DFT results

Formula	System	Theory	Remark	Average bond length around Te [angstrom]	Te displacement from the substitutional site [angstrom]	Average first-shell distance around the replaced atom in the undoped lattice [angstrom]
Te-doped AlP (F-43m, 6.25% of P sites substituted, 1.5×10²¹ cm⁻³)	periodic array of neutral dopants, at the undoped r2SCAN lattice, site symmetry -43m	DFT (r2SCAN)	not checked against measurements	2.657	0.00	2.372